CuRh2Mo [C2/m, No. 12] / DFT-r2SCAN / E_form -0.15 eV/atom